Relaxed structures from a DFT study of these cases:
- solid Os(C8H10O)(acac)2 (C8H10O has SMILES C1=CC2CC=CC(C1)O2); molecular crystal, hypothetical packing copied from the Ru analogue
- gaseous Os(C8H10O)(acac)2 (C8H10O has SMILES C1=CC2CC=CC(C1)O2); hypothetical packing copied from the Ru analogue

They can include metastable forms, forms that only their symmetry keeps from distorting, and reference structures, such as a clean host or a free molecule. Many lattices were held, and may come from another functional.

The crystal (OsC18H24O5), relaxed in rev-vdW-DF2 with the lattice free:
{"group": "P-1", "cell": {"a": 7.859, "b": 9.773, "c": 11.627, "alpha": 84.93, "beta": 77.93, "gamma": 71.63}, "sites": [["C", "2i", 0.0101, 0.7493, 0.5508], ["C", "2i", 0.0353, 0.8755, 0.1383], ["C", "2i", 0.0553, 0.4768, 0.8236], ["C", "2i", 0.094, 0.6027, 0.8679], ["C", "2i", 0.1196, 0.8151, 0.4699], ["C", "2i", 0.1211, 0.9893, 0.83], ["C", "2i", 0.1571, 0.2698, 0.4809], ["C", "2i", 0.2411, 0.3811, 0.7638], ["C", "2i", 0.2671, 0.5817, 0.8976], ["C", "2i", 0.2832, 0.8357, 0.4843], ["C", "2i", 0.2911, 0.978, 0.8571], ["C", "2i", 0.3336, 0.4704, 0.6711], ["C", "2i", 0.3776, 0.1321, 0.1334], ["C", "2i", 0.3799, 0.9111, 0.3864], ["C", "2i", 0.4139, 0.4341, 0.8878], ["C", "2i", 0.4242, 0.5577, 0.2083], ["C", "2i", 0.4515, 0.8626, 0.8306], ["C", "2i", 0.4949, 0.4997, 0.6835], ["H", "2i", 0.007, 0.5829, 0.1036], ["H", "2i", 0.0216, 0.8254, 0.0611], ["H", "2i", 0.0237, 0.3105, 0.0903], ["H", "2i", 0.0369, 0.7961, 0.2121], ["H", "2i", 0.0385, 0.4854, 0.239], ["H", "2i", 0.0708, 0.8598, 0.3891], ["H", "2i", 0.1208, 0.3797, 0.5146], ["H", "2i", 0.1661, 0.8995, 0.121], ["H", "2i", 0.2065, 0.1923, 0.5501], ["H", "2i", 0.2325, 0.2859, 0.7238], ["H", "2i", 0.256, 0.1813, 0.2001], ["H", "2i", 0.268, 0.2601, 0.4036], ["H", "2i", 0.2793, 0.6531, 0.9611], ["H", "2i", 0.2801, 0.0024, 0.3509], ["H", "2i", 0.3005, 0.0699, 0.8996], ["H", "2i", 0.3053, 0.4705, 0.5828], ["H", "2i", 0.3237, 0.6659, 0.2226], ["H", "2i", 0.3552, 0.4851, 0.1845], ["H", "2i", 0.3616, 0.1953, 0.0504], ["H", "2i", 0.3841, 0.021, 0.1182], ["H", "2i", 0.4125, 0.4795, 0.3959], ["H", "2i", 0.4514, 0.8367, 0.3132], ["H", "2i", 0.4528, 0.3978, 0.9738], ["H", "2i", 0.4801, 0.9495, 0.4165], ["O", "2i", 0.0374, 0.6968, 0.6539], ["O", "2i", 0.0854, 0.8941, 0.7776], ["O", "2i", 0.3472, 0.3238, 0.8549], ["O", "2i", 0.3588, 0.794, 0.5745], ["O", "2i", 0.4708, 0.7448, 0.7796], ["Os", "2i", 0.2614, 0.6902, 0.7274]]}

A free molecule (18 C, 24 H, 5 O and 1 Os atoms), relaxed in rev-vdW-DF2:
48
pbc="F F F"
H -0.623 -3.296 2.643
H 1.543 3.322 2.195
H -3.638 -1.89 1.88
H -2.889 -3.464 2.293
H -3.399 -3.103 0.612
H 2.738 -2.933 1.936
H 1.614 -3.338 3.272
H 2.395 -1.727 3.186
H -0.308 3.376 3.6
H -1.062 1.766 3.824
H -1.842 2.959 2.775
H 4.07 1.902 0.393
H 3.522 3.483 1.035
H 3.38 3.102 -0.711
H 1.82 -0.205 -3.933
H 2.165 0.91 -2.577
H -3.137 0.167 -2.993
H -2.958 -0.933 -1.593
H -1.648 -1.815 -3.598
H 0.209 1.773 -3.971
H 1.907 -1.455 -1.586
H -2.359 1.441 -0.791
H -0.383 -2.426 -1.589
H -0.232 2.408 -1.644
O -0.752 -0.022 -3.954
O -1.67 -1.178 0.285
O 1.157 -1.05 0.959
O -0.726 1.062 1.305
O 1.656 1.178 -0.361
C -0.479 -2.508 1.905
C 1.14 2.527 1.569
C -1.615 -2.074 1.21
C 0.821 -1.993 1.76
C -0.122 2.013 1.917
C 1.942 2.083 0.511
C -2.958 -2.681 1.528
C 1.948 -2.542 2.596
C -0.865 2.573 3.102
C 3.307 2.691 0.307
C 1.418 0.218 -2.995
C -2.418 -0.247 -2.263
C -1.29 -0.961 -3.001
C 0.097 0.926 -3.275
C 1.08 -0.862 -1.991
C -1.737 0.843 -1.465
C -0.228 -1.419 -1.992
C -0.522 1.397 -1.952
Os -0.069 -0.002 -0.362
